compound, space group, case, method, surface-state fraction G_SS/G of the ballistic conductance (states over 75% localised within 5 Å of the surface) [%]
wolfram, "Im-3m, No. 229", "freestanding 4.04-nm-thick (110)-oriented thin film, 18 atomic layers, 300 K, current along [1-1-1], by projection on atomic spheres", r2SCAN meta-GGA, 16